Crystal, Symmetry, System, Functional, Remark, Result
ThPt2Si2, Fmmm, -, hybrid DFT (HSE06), -, theoretical E_g 0.0 eV
Y2Se3, R-3c, -, PET-OMat-S (machine-learned potential), -, Hill shear modulus 21.41 GPa; modulus of elasticity (Hill average) 57.20 GPa; c11 85.31 GPa; c12 49.01 GPa; c13 43.41 GPa; c33 81.48 GPa
orthorhombic GaAl₅PAs₅, No. 25, "neutral antisite Al on the As sublattice (site 2 of 5), 24-atom cell, from the pure elements", DFT (r2SCAN), -, ΔE_f 3.5 eV
Sc₅GeS₄, -, "thin (110)-oriented layer, about 12 Å thick ({210} on the underlying cubic axes)", DFT (r2SCAN), -, electron work function 2.6 eV
monoclinic Al₂Ga₂N₃P, No. 6, -, DFT (r2SCAN), -, crystallographic density D_x 4.274 g/cc; mean nearest-neighbour distance 1.967 angstrom; length of lattice vector a 5.393 angstrom; b lattice parameter 3.315 angstrom; unit cell dimension c 5.788 angstrom; β (conventional cell) 90.17 deg
IrCu₃Al₆, -, "thin (11-20)-oriented layer, about 8 Å thick, with Ga for the outermost Al", DFT (LDA), -, electron work function 4.8 eV
trigonal Bi₂Sb₄Te₉, No. 156, "Sb-site Pb (site 2 of 4), 1 in 12", rVV10, -, ΔE_sub -0.2 eV
tetragonal NbVRu₂, No. 123, "(110) surface plane, 4.1 Å film", DFT (r2SCAN), -, mean nearest-neighbour distance 2.507 angstrom; slab thickness between the outermost nuclei 2.004 angstrom; shortest nearest-neighbor distance 2.443 angstrom
TiS3, P21/m, "Cr substituting for Ti, 1 in 8", r²SCAN+rVV10, -, length of lattice vector a 5.045 angstrom; b lattice parameter 3.386 angstrom; unit cell dimension c 8.810 angstrom; mean dopant-site bond length (CN = 8) 2.508 angstrom; atomic volume change ΔΩ/Ω_0 0.272 %
trigonal Hf₃Zr₃FeBi₂, No. 157, -, optB88-vdW, -, N(E) within ~0.4 eV of E_F 0.947 states/eV per atom
tetragonal WMo₉, No. 123, "(110) surface plane, 8.9 Å film", DFT-PBEsol, doubtful, N(E) within ~0.2 eV of E_F 0.959 states/eV per atom
orthorhombic Hf₂TiSiO₈, No. 35, -, DFT-PBEsol, -, theoretical widest DOS gap near the Fermi level E_F 2.108 eV; theoretical gap between the highest occupied and lowest unoccupied levels 2.108 eV
rhombohedral SnSi₄Ge₅, No. 160, -, DFT (LDA), -, N(E) within ~0.4 eV of E_F 0.071 states/eV per atom
BiSb2GaTe6, P1, "sheet, 1 layer", rVV10, -, mean nearest-neighbour distance 2.881 angstrom; thickness excluding van der Waals radii 7.879 angstrom; length of lattice vector a 4.327 angstrom; b lattice parameter 7.479 angstrom
Hf2ZrSiC4, P3m1, "B substituting for Si, 1 in 4", DFT-PBEsol, -, M_tot per cell 1 Bohr magnetons; max. atomic spin moment m_s 0.324 Bohr magnetons
tetragonal Sc₄PdGa₃, No. 123, "(110) surface plane, 11.7 Å film", optB88-vdW, -, electron work function 4.1 eV
V4MoPt5, P4/mmm, "(101) surface, 10.6 Å film", AM05, -, net magnetization 0.1 μB per atom
monoclinic HfZrTa₂Se₈, No. 8, "Ta-site Nb (site 2 of 2), 1 in 4", r²SCAN+rVV10, -, ΔE_sub -0.1 eV
tetragonal BaLaMn₂S₅, No. 123, "neutral vacancy on the S sublattice (site 1 of 2), 36-atom cell", r²SCAN+rVV10, not the ground state, N(E) within ~0.4 eV of E_F 0.117 states/eV per atom; spin polarisation near the Fermi level 7.38 %; M_tot per cell 37.9 Bohr magnetons; max. atomic spin moment m_s 4.266 Bohr magnetons
orthorhombic ScTiNi₄AlGa, No. 44, -, DFT (r2SCAN), -, crystallographic density D_x 6.437 g/cc; mean nearest-neighbour distance 2.457 angstrom; length of lattice vector a 4.017 angstrom; b lattice parameter 15.66 angstrom; unit cell dimension c 6.960 angstrom; mean bond length at the Al site for 6-fold coordination 2.408 angstrom
triclinic Rb₂Mn₃O₄, No. 2, "Mn-site Zn (site 2 of 2), 1 in 12", PBEsol+U, not the ground state, M_tot per cell 55 Bohr magnetons; max. atomic spin moment m_s 4.668 Bohr magnetons
orthorhombic Mo₁₀B₅C, No. 22, far pair, DFT-PBEsol, -, N(E) within ~0.4 eV of E_F 0.546 states/eV per atom
monoclinic Cd₂HgSe₃, No. 8, "neutral interstitial Se, 30-atom cell, from the pure elements", DFT (r2SCAN), -, ΔE_f 1.4 eV
NbAl5, C2/c, -, DFT-PBEsol, "doubtful: the average over energy may be far from the value at the Fermi level itself, and can even change the other way", N(E) within ~0.4 eV of E_F 0.318 states/eV per atom